BLYP run on Ni3CuAl4 (Pmmm) finished: average DOS within approximately ±0.4 eV of the Fermi level = 0.327 states/eV per atom
SCAN+rVV10 run on Al2Ga4Te3S3 (Cm) finished: mh* (harmonic average over directions) = 0.551 mₑ
mBEEF run on nickel(II) metavanadate (C2/c), (001) face, 8.0 Å film finished: CBM depth below vacuum = 6.52 eV
SOGGA run on Ti2Ni9Sb (P4/mmm) finished: average DOS within approximately ±0.4 eV of the Fermi level = 0.466 states/eV per atom